Simulation summary

| Crystal | Symmetry | System | experiment | Functional | Remark | Electron affinity χ [eV] |
|---|---|---|---|---|---|---|
| K2S | Fm-3m | (111) surface, 8.3 Å film | - | LDA | - | 1.36 |
| SrZn2N2 (strontium zinc nitride) | No. 164 | (11-20) facet, slab thickness = 5.4 Å | - | PBE+D3 | - | 3.26 |
| NaInSeTe | C2/m | (100) surface, 4.0 Å film | - | HSE06@PBE | - | 3.33 |
| InGaS3 (indium gallium sulfide) | No. 161 | (11-20) facet, slab thickness = 6.4 Å | - | PBE0@PBE | - | 4.45 |
| PtS2Se2Sn | No. 6 | atomically thin sheet, 1 ML | - | LDA | doubtful | 4.84 |
| In5NAs4 | R3m | (11-20) surface, 4.2 Å film | - | PBE | - | 3.83 |
| alpha-cristobalite O2Si (100) surface | No. 92 | slab thickness = 10.0 Å | O2Si (phase not stated): electron affinity = 0.9 eV | PBEsol | - | 5.22 |
| SiSn | Cm | (010) surface, 4.2 Å film, hydrogen-capped | - | AM05 | - | 2.91 |
| ZrO2 | - | (001) film, about 14 Å thick | - | LDA | - | 3.27 |
| Ga3InN4 (gallium indium nitride) | No. 8 | (010) facet, slab thickness = 8.3 Å | - | PBE | - | 4.53 |
| BaAg2SnS4 (barium silver tin sulfide) | No. 23 | (010) facet, slab thickness = 10.7 Å | - | r²SCAN | - | 3.99 |
| Bi2Sb2SeTe5 | - | neutral V_{Te} center (next to 2 Bi and 1 Sb) in a sheet, periodic cell with 20 atoms | - | LDA | doubtful | 4.62 |
| Cl2Hg3O2 (001) surface | No. 14 | slab thickness = 9.6 Å | - | PBE | doubtful: the cells may differ in a second way, such as a distortion that only some of them made, so their differences needn't come from the stated change | 5.25 |
| AlN | F-43m | (110) surface, 7.7 Å film | AlN (wurtzite, P63mc): electron affinity = 1.9 eV (298 K) | HSE06 | - | 2.79 |
| zinc-blende AlAs | F-43m | (110) surface, 18.2 Å film | AlAs (zincblende, F-43m): electron affinity = 3.5 eV (298 K) | PBE | - | 4.34 |
| monoclinic ClKO3 (010) surface | No. 11 | slab thickness = 8.4 Å | - | HSE06@PBE | - | 0.97 |